Calculated properties

Calculations on Al2B5N6P (space group R3m) ((0001)-plane biaxial strain: +3%) with PBEsol yield a DOS within ~0.4 eV of EF of 0.031 states/eV per atom, an elastic strain energy of 22.39 meV atom⁻¹ and an average in-plane stress (tensile positive) of 14.77 GPa.
Calculations on Ti2VAlC2 (space group P3m1) with HSE03 yield a DOS within ~0.4 eV of EF of 0.299 states/eV per atom.